Calculated properties

1. antipolar orthorhombic (Pbca) HfO2, clamped to the polar phase's (011) plane at -2% biaxial strain, in its own lowest orientation: GGA-PBEsol (remark: not checked against measurements) total energy difference with respect to the Pca2_1 ferroelectric film -20.5 meV per formula unit
2. Hf0.5Zr0.5O2 in the tetragonal P42/nmc structure with La replacing 6.25% of the cations, charge-balanced by vacancies on 1.56% of the O sites, lattice-matched to the polar phase's (111) plane under -3% biaxial strain, own minimum-energy orientation, cation disorder from a single Hf15Zr15La2O63 SQS: GGA-PBEsol (remark: the same calculation in r2SCAN+rVV10 missed its lab check; the tetragonal cell is distorted, and is tetragonal only on average) total energy difference with respect to the Pca2_1 ferroelectric film -55.7 meV per formula unit
3. polar orthorhombic (Pca21) Hf0.5Zr0.5O2 with Ce on 6.25% of the cation sites, clamped to the polar phase's (111) plane at -3% biaxial strain, in its own lowest orientation, one quasi-random Hf15Zr15Ce2O64 cell: r²SCAN+rVV10 (remark: not checked against measurements) total energy difference with respect to the Pca2_1 ferroelectric film -0.7 meV per formula unit
4. P42/nmc-phase ZrO2 (tetragonal), epitaxial constraint: polar phase (001), biaxial strain -2%, orientation chosen by lowest energy for this phase: r2SCAN meta-GGA (remark: the same calculation in r2SCAN+rVV10 missed its lab check) total energy difference with respect to the Pca2_1 ferroelectric film 23.3 meV per formula unit